Simulation summary

Within HSE06+D3(BJ), ordered Sn0.25Si0.75STe (#1) (remark: doubtful: it includes the strain energy of another functional's geometry) is found to have a formation energy referenced to the P21/c phases of SiSTe and SnSTe of 1.092 meV/atom.